DFT results

Au3InAl2 (P4/mmm, No. 123) by optB88-vdW → ΔHf -0.23 eV per atom
CdAlPS (R3m) by PBEsol → Debye temperature derived from elastic moduli 338.6 K
Pt4Si3Ge (Pm, No. 6), -3% uniaxial strain along [001] by HSE06 → cell volume per atom 15.1 Å3/atom
NiRh2Al3 (P-3m1, No. 164) by PET-OMat-S (machine-learned potential) (remark: without LO-TO splitting) → top zone-centre optical mode 322 cm^-1
La4Mg3Ga (R-3m, No. 166), at 3 GPa by HISS → cell volume per atom 28.4 Å3/atom
Os4Al3Si (P4/mmm, No. 123) by RPA@PBEsol (remark: doubtful: it includes the strain energy of another functional's geometry) → ΔHf -0.35 eV per atom
MgZn3Se3Te (P3m1, No. 156) by PBEsol → ΔHf -0.71 eV per atom
FrK3Br4 (Cmmm, No. 65) by r2SCAN (remark: doubtful) → hole conductivity effective mass (directional harmonic mean) 1.467 m_e